Formula  Space group  Case  Theory  Remark  Result
a-SiO<sub>2</sub> surface with OH coverage of 4.1 nm⁻²  -  etch step (*O)2SiF2 + HF(g) + iPrOH(g) → (*O)SiF3 + *OH + CH3(CH(CH3)(OH))(g) (HF breaking the Si-O back bond, with iPrOH as the proton's relay; once the site has reacted with 1 HF), at the Si that starts bonded to F at 1.57, F at 1.58, O at 1.60 and O at 1.61 Å, whose 1.61 Å bond breaks, 1.45 nm² cell  transition-state theory on HSE06-D3(BJ)//r2SCAN+rVV10  r2SCAN+rVV10 missed its lab check on barriers; one patch of a glass that a learned potential made; one site of one small amorphous model; the products lie above the transition state; the surface is metastable, as it has a lower form  log10(k/s⁻¹) for barrier crossing from the adsorbed state at 25 °C 3.8; log10(k/s⁻¹) for barrier crossing from the adsorbed state at 250 °C 7.8; log10(k/s⁻¹) for barrier crossing from the adsorbed state at 600 °C 9.9
SiI<sub>2</sub>(ads) → SiI(ads) + I(ads) on Si-terminated tetragonal WSi<sub>2</sub>(112)  -  -  harmonic transition-state theory on RPBE//rev-vdW-DF2  the saddle is mainly another motion than the bond's breaking  log10 of the reverse reaction rate per site in s⁻¹ at unit coverages and 300 °C 7.5; log₁₀ of the surface reaction probability per collision from the gas phase at 300 °C 0.0
O vacancy binding two H atoms in a-In<sub>2</sub>O<sub>3</sub>  -  7 sampled sites that can trap electrons, Fermi level at the conduction band minimum  HSE06  a learned potential made the glass; not checked against measurements  percentage of sites favoring the +2 charge state energetically 100 %
gaseous bis(acetylacetonato)platinum (Pt(acac)2)  -  C atom (bonded to H and 2 C; one of 2 alike), isolated molecule  r2SCAN ΔSCF on r2SCAN+rVV10 geometries  its lab check passed, but lacked some of these elements  C 1s CEBE (vs. vacuum, calibrated to one measured line) 289.57 eV; C 1s binding energy shift relative to C bonded to 4 H in gas-phase CH<sub>4</sub> -1.27 eV; C 1s binding-energy shift excluding final-state relaxation, relative to C coordinated to 4 H in gaseous CH<sub>4</sub> 0.34 eV; electronic relaxation part of the carbon 1s XPS shift, referenced to C attached to 4 H in CH<sub>4</sub> vapour -1.61 eV
ruthenium (0001) surface with adsorbed SiCl  -  1.02 nm² cell  r2SCAN+rVV10//rev-vdW-DF2  -  Ē_f per adsorbate (θ = 10.8 nm⁻², zero of energy: SiH<sub>4</sub>(g), HCl(g), H<sub>2</sub>(g)) -2.37 eV
orthorhombic Au<sub>3</sub>K<sub>2</sub>  Immm  r2SCAN structure, axes a < b < c  LAK + Boltzmann transport with a constant mean free path  the same calculation in r2SCAN missed its lab check; a component's sign depends on the scattering that is assumed; so anisotropic that a polycrystal's value can lie far from the mean  ordinary R<sub>H</sub> at 295 K (H ∥ a, low-field limit, negative if electron-like) -5.35 ×10⁻¹⁰ m³/C; ordinary Hall effect (OHE) coefficient in a weak b-axis magnetic field at 295 K (negative for electrons) -6.12 ×10⁻¹⁰ m³/C; low-field ordinary R<sub>H</sub> (295 K, H ∥ c) 0.085 ×10⁻¹⁰ m³/C; directional mean of the ordinary Hall coefficient for ω<sub>cτ</sub> ≪ 1 at 295 K (R<sub>H</sub> < 0 for electrons) -3.79 ×10⁻¹⁰ m³/C
a-In–Ga–Zn–O with cation ratio In:Ga:Zn = 2:1:1  -  O atom (bonded to 1 In and 2 Zn; 2.75 Å from the defect) at interstitial H (charge -1; as H on metal; nearest metals In at 1.8 Å, Zn at 2.0 Å, In at 2.8 Å, In at 2.9 Å and Ga at 2.9 Å)  LAK on r2SCAN geometries  such values missed their lab check; a learned potential made the glass; usually not the lowest form at this charge  ¹⁷O C_Q 2.86 MHz
H2O impurity (one molecule, intact or as two OH) in amorphous InGaZnO<sub>4</sub> from a 270 K/ps quench  -  charge 0, as two hydroxyls, with O bonded to Ga at 1.97 Å, In at 2.31 Å, In at 2.33 Å, and O bonded to Ga at 1.94 Å, In at 2.22 Å  r2SCAN  a learned potential made the glass  ω<sub>max</sub> of the defect (harmonic, host fixed) 3640 cm-1; mean q<sub>Bader</sub> of that O -1.30 e
CF<sub>2</sub> adsorbed on H-terminated Si(100)-(2×1) with one H per dimer atom  -  coverage 0.85 per nm², reacted: CHF2 (with H from the surface, on Si)  r2SCAN+rVV10  not checked against measurements; other products may be lower  E<sub>ads</sub> for reactive adsorption from the gas phase (negative if exothermic) -2.75 eV
ZrSi2  Cmcm  Zr on Si's site paired with interstitial Si, lowest such form found  r2SCAN + dilute-defect thermodynamics with r2SCAN vibrations  not checked against measurements  log10 of the equilibrium defect site fraction (per lattice site) at 400 °C, on-stoichiometry -43.0; log10 of the equilibrium defect site fraction (per lattice site) at 400 °C, 0.2 at.% Si excess -48.7; log10 of the equilibrium defect site fraction (per lattice site) at 400 °C, 0.2 at.% Zr excess -31.5
amorphous In-Ga mixed oxide with a molar In-to-Ga ratio of 2:1  -  O atom (bonded to 2 In and 1 Ga; 3.81 Å from the defect) at interstitial H (charge -1; as a hydroxyl; nearest metals Ga at 2.4 Å, In at 2.6 Å, In at 2.6 Å, Ga at 2.8 Å and In at 2.9 Å)  HSE06 on r2SCAN geometries  such values missed their lab check; a learned potential made the glass; metals trap two of the electrons, and in HSE06 such forms are almost never as stable as charge +1  ¹⁷O C_Q 4.75 MHz
cubic tungsten  Im-3m  surface step with line direction [001] on the (110) plane, unreconstructed, one layer high, from the vicinal (310) surface with terraces 4.5 Å wide  r2SCAN+rVV10 on rescaled PBEsol geometries  such dipoles came out smaller than the few measured ones  step-edge dipole p<sub>step</sub> per unit cell along the step (positive if the work function drops) 0.326 D
Ti on W's site in free-standing monolayer 2H-WS2  -  -  HSE06  such values missed their lab check  transition level ε(-/0) measured from the VBM 0.87 eV; transition level ε(-/0) measured down from the CBM 1.50 eV; vacuum-referenced (0/-1) charge transition level -5.25 eV; transition level ε(2-/-) measured from the VBM 1.92 eV; transition level ε(2-/-) measured down from the CBM 0.44 eV; vacuum-referenced (-1/-2) charge transition level -4.19 eV
Ge–Si bond oxidation reaction between GeH<sub>2</sub>(SiH<sub>3</sub>)-SiH<sub>3</sub> (cluster representation of SiGe) and the aqueous H<sub>2</sub>O<sub>2</sub>/HF system  -  3 further explicit waters, etchant at 1 mol/L, its parts already together, one-step oxidation  LC-ωPBE-D3(BJ)/SMD//B3LYP-D4  this method missed its lab check  free energy of the pre-reaction complex with respect to the isolated reactants at 25 °C 29.8 kJ/mol; Gibbs energy of the transition state relative to the separated reactants (Ge-O forms, Si-O forms, Ge-Si breaks, O-O breaks and 4 H transfers, 25 °C) 134.4 kJ/mol; relative free energy of the product complex (PC) at 25 °C, with the sum of the isolated reactants set to zero -398.6 kJ/mol
reaction Rh(acac)(cod)(g) + 53/4 O2(g) → Rh(s) + 13 CO2(g) + 7 H2(g) + 5/2 H2O(g)  -  acac: acetylacetonate, cod: 1,5-cyclooctadiene  r2SCAN+rVV10//rev-vdW-DF2  this method missed its lab check, putting depositions too far uphill  reaction energy (electronic) -50.76 eV; reaction free energy at 200 °C with each gas at 1 bar -56.64 eV; reaction free energy at 300 °C with each gas at 1 bar -57.65 eV; reaction free energy at 400 °C with each gas at 1 bar -58.69 eV
amorphous Si3N4 with 4.3 NH2 and 4.3 NH per nm²  -  C atom (bonded to 3 H and N; one of 6 alike) of intact adsorbed ZrCp(NMe2)3, coverage 0.86 per nm²  r2SCAN+rVV10  one small patch, and a learned potential made the glass; the surface is metastable, as it has a lower form; partly dissociated, with a bond stretched by over 18%; a bond of the surface opens  shortest C–H bond length 1.09 Å; maximum C–H bond length 1.10 Å; r(C-N) 1.45 Å; height z (z = 0 at the top heavy atom of the adsorbate-free surface) 3.2 Å